{"compound": "hexagonal Zr4GaC3", "space_group": "P6_3/mmc, #194", "system": "Rh in dilute solid solution", "method": "GGA-PBEsol", "enthalpy of solution of Rh substituting for Ga [eV]": 0.15, "E_sol(Rh_Ga) at the solubility limit [eV]": 1.23, "misfit volume of substitutional rhodium on the gallium sublattice [Å^3]": -4.6}